With LDA, we obtain for MgHg2SSe2 (Cmc21) (remark: doubtful: the gap is so narrow that the bands may be inverted) a mean electron effective mass of 0.04 m_e.

Calculations on Sc3SeS2 (Immm, No. 71) with HISS yield a density of states within about 0.4 eV of the Fermi level of 0.421 states/eV per atom.

With r2SCAN, we obtain for LiPbTeF (P4/nmm) a volume of 22 Å³/atom.

With optB88-vdW, we obtain for As replacing Si (As_Si) (site 13 of 13) in Ge2Si13C (Cm, No. 8) (1 of 39 replaced) (remark: doubtful: it includes the strain energy of another functional's geometry) a substitution energy of 0.3 eV.

With PBEsol, we obtain for a (100)-oriented surface of La2PdZn (P2_1/m, No. 11) (film 11.1 angstroms in thickness) a surface energy of 0.7 J/m2.

With r2SCAN, we obtain for neutral Si on the Ge site (Si_Ge) in Ti3Ni3Ge2Si (P-62m, No. 189) (cell size N_atoms = 27) a density of states within about 0.4 eV of the Fermi level of 0.648 states/eV per atom.

Calculations on the (100) surface of CaMnOS (Cmc21) (3.7 Å film) with r2SCAN (remark: not the ground state) yield a net magnetic moment of 1.2 μB/atom.

Calculations on the neutral Mg self-interstitial (Mg_i) in SrMgZn (P31m, No. 157) (cell size N_atoms = 27) with TASK yield a density of states within about 0.4 eV of the Fermi level of 0.612 states/eV per atom.

With SCAN, we obtain for LaCoBC (Cc, No. 9) (remark: doubtful: it includes the strain energy of another functional's geometry) a formation energy of -0.3 eV/atom.

Calculations on RuGaF6 (R-3) with vdW-DF-cx yield a largest spin moment on one atom of 0.821 μB.

Calculations on a (110) film of ScPtAgIn (about 12 Å thick, with Au for the outermost Ag) with HSE06 yield a work function of 4.2 eV.

With HSE06, we obtain for the (010) surface of Sr3Zn2Sn2 (Immm) (12.0 Å film) (remark: doubtful: it includes the strain energy of another functional's geometry) a surface energy of 0.8 J/m2.